{"formula": "the gas-phase reaction In(NEt2) → In + NEt2", "xc": "PBE0-D3(BJ)", "remark": "not checked against measurements; spin-orbit coupling is treated only roughly", "bond-breaking enthalpy at 298 K [kJ mol⁻¹]": 233.0, "reaction entropy at 298 K and 1 bar [J/(mol K)]": 134}
{"formula": "wurtzite ZnS with Mg on 8.33% of the cation sites", "case": "stress-free, one quasi-random Zn44Mg4S48 cell", "xc": "HSE06", "remark": "this method missed its lab check", "calculated VBM–CBM gap (counting any defect levels) [eV]": 3.44}